DFT results

compound & space group & case & experiment & theory & theoretical band gap [eV] \\
\hline
InAlN2 & Pmc21 & +2.4% biaxial strain in the (001) plane, other dimensions held & Al0.5In0.5N (alloy, wurtzite, P63mc): optical gap = 2.56 eV (film, sputtered on sapphire, degenerate n-type 10^20-10^21 cm-3, Burstein-Moss shifted) & HSE06@PBE & 2.11 \\